Relaxed structures from a DFT study of Ir(acac)(CO)2 adsorbed on Ir(111) precovered with 7.4 O per nm²

They can include metastable forms and reference structures, such as a clean host or a free molecule. Learned potentials proposed many of the starting structures, and made any amorphous part.

A slab (C7H7Ir151O16), relaxed in rev-vdW-DF2 with the first 100 atoms held:
181
Lattice="13.643 0 0 -6.8215 11.8152 0 0 0 30" pbc="T T F"
Ir 1.364 0.788 6
Ir 4.093 0.788 6
Ir 6.821 0.788 6
Ir 9.55 0.788 6
Ir 12.279 0.788 6
Ir 0 3.151 6
Ir 2.729 3.151 6
Ir 5.457 3.151 6
Ir 8.186 3.151 6
Ir 10.914 3.151 6
Ir -1.364 5.514 6
Ir 1.364 5.514 6
Ir 4.093 5.514 6
Ir 6.822 5.514 6
Ir 9.55 5.514 6
Ir -2.729 7.877 6
Ir 0 7.877 6
Ir 2.729 7.877 6
Ir 5.457 7.877 6
Ir 8.186 7.877 6
Ir -4.093 10.24 6
Ir -1.364 10.24 6
Ir 1.364 10.24 6
Ir 4.093 10.24 6
Ir 6.822 10.24 6
Ir 0 0 8.228
Ir 2.729 0 8.228
Ir 5.457 0 8.228
Ir 8.186 0 8.228
Ir 10.914 0 8.228
Ir -1.364 2.363 8.228
Ir 1.364 2.363 8.228
Ir 4.093 2.363 8.228
Ir 6.822 2.363 8.228
Ir 9.55 2.363 8.228
Ir -2.729 4.726 8.228
Ir 0 4.726 8.228
Ir 2.729 4.726 8.228
Ir 5.457 4.726 8.228
Ir 8.186 4.726 8.228
Ir -4.093 7.089 8.228
Ir -1.364 7.089 8.228
Ir 1.364 7.089 8.228
Ir 4.093 7.089 8.228
Ir 6.821 7.089 8.228
Ir -5.457 9.452 8.228
Ir -2.729 9.452 8.228
Ir 0 9.452 8.228
Ir 2.729 9.452 8.228
Ir 5.457 9.452 8.228
Ir 0 1.575 10.456
Ir 2.729 1.575 10.456
Ir 5.457 1.575 10.456
Ir 8.186 1.575 10.456
Ir 10.914 1.575 10.456
Ir -1.364 3.938 10.456
Ir 1.364 3.938 10.456
Ir 4.093 3.938 10.456
Ir 6.822 3.938 10.456
Ir 9.55 3.938 10.456
Ir -2.729 6.301 10.456
Ir 0 6.301 10.456
Ir 2.729 6.301 10.456
Ir 5.457 6.301 10.456
Ir 8.186 6.301 10.456
Ir -4.093 8.665 10.456
Ir -1.364 8.665 10.456
Ir 1.364 8.665 10.456
Ir 4.093 8.665 10.456
Ir 6.821 8.665 10.456
Ir -5.457 11.027 10.456
Ir -2.729 11.027 10.456
Ir 0 11.027 10.456
Ir 2.729 11.027 10.456
Ir 5.457 11.027 10.456
Ir 1.364 0.788 12.684
Ir 4.093 0.788 12.684
Ir 6.821 0.788 12.684
Ir 9.55 0.788 12.684
Ir 12.279 0.788 12.684
Ir 0 3.151 12.684
Ir 2.729 3.151 12.684
Ir 5.457 3.151 12.684
Ir 8.186 3.151 12.684
Ir 10.914 3.151 12.684
Ir -1.364 5.514 12.684
Ir 1.364 5.514 12.684
Ir 4.093 5.514 12.684
Ir 6.822 5.514 12.684
Ir 9.55 5.514 12.684
Ir -2.729 7.877 12.684
Ir 0 7.877 12.684
Ir 2.729 7.877 12.684
Ir 5.457 7.877 12.684
Ir 8.186 7.877 12.684
Ir -4.093 10.24 12.684
Ir -1.364 10.24 12.684
Ir 1.364 10.24 12.684
Ir 4.093 10.24 12.684
Ir 6.822 10.24 12.684
Ir 5.465 0.013 14.899
Ir 10.906 0.019 14.905
Ir 13.636 -0.001 14.932
Ir 1.355 2.349 14.867
Ir -1.344 2.369 14.926
Ir 4.076 2.377 14.903
Ir 6.825 2.363 14.86
Ir 9.54 2.36 14.863
Ir -0.013 4.718 14.892
Ir 2.733 4.742 14.929
Ir 5.473 4.736 14.914
Ir 8.184 4.723 14.939
Ir 10.893 4.733 14.919
Ir -1.366 7.108 14.894
Ir 1.359 7.082 14.925
Ir 4.092 7.106 14.892
Ir 6.811 7.077 14.896
Ir 9.554 7.077 14.896
Ir -2.752 9.447 14.883
Ir 0.001 9.442 14.92
Ir 5.469 9.441 14.922
Ir 2.732 9.452 14.891
Ir -4.095 11.811 14.899
Ir 1.367 11.805 14.949
Ir 8.179 9.461 14.958
Ir 2.711 1.573 17.031
Ir 5.419 1.578 17.088
Ir 8.171 1.567 17.127
Ir 10.919 1.589 17.092
Ir 1.355 3.912 17.058
Ir 4.025 3.878 17.145
Ir 0.009 6.293 17.102
Ir 8.191 6.256 17.141
Ir -2.735 11.057 17.07
Ir 5.442 11.056 17.064
Ir -1.311 3.923 17.158
Ir 6.826 3.982 17.205
Ir 9.53 3.995 17.217
Ir -2.737 6.268 17.188
Ir 2.647 6.263 17.183
Ir 5.481 6.27 17.182
Ir 1.296 8.592 17.164
Ir -4.111 8.692 17.165
Ir -1.338 8.691 17.167
Ir 6.848 8.684 17.168
Ir -0.064 11.153 17.16
Ir 2.778 11.157 17.193
Ir -0.017 1.589 17.297
Ir 4.058 8.704 17.262
Ir -5.439 11.004 17.32
O 1.335 10.27 18.343
O 5.419 3.083 18.438
O 10.913 3.112 18.425
O 4.033 5.459 18.427
O 8.193 7.794 18.446
O -2.723 7.894 18.432
O 8.172 3.072 18.468
O -1.265 5.525 18.462
O 2.636 7.824 18.487
O 5.506 7.872 18.452
O -1.426 10.332 18.463
O 4.148 10.395 18.506
Ir 1.68 1.022 19.33
C -0.311 1.471 19.255
C -5.588 10.835 19.286
O 12.559 1.549 20.139
O 3.384 0.421 20.242
O -5.802 10.118 20.194
H 6.195 0.643 20.3
O 1.828 2.817 20.253
H 2.871 5.338 20.503
C 4.226 1.187 20.86
C 2.849 3.257 20.924
C 5.531 0.526 21.175
C 4.001 2.523 21.207
H -1.433 11.265 21.332
C 2.706 4.677 21.371
H 4.798 3.036 21.744
H 1.685 4.854 21.733
H 6.023 0.988 22.039
H 3.437 4.935 22.145
